First-principles data

HfO<sub>2</sub>(001) (monoclinic, fluorinated, bridging F: 7.6 nm⁻²), surface Hf atom (bonded to 4 O and 2 F, and to Cl of the adsorbate; 1.1 Å below the adsorbate-free surface's top heavy atom) beside intact adsorbed Cl2, surface coverage 0.95 nm⁻² by HSE06 ΔSCF on r2SCAN+rVV10 geometries (remark: its lab check passed, but had no case like this; one of several forms of this termination; the surface is metastable, as it has a lower form; its calibration, in a metal, may not carry over; less sure for a transition metal in a compound) -> BE(Hf 4f7/2) relative to E<sub>vac</sub> of the surface prior to adsorption (single-line experimental calibration) 22.74 eV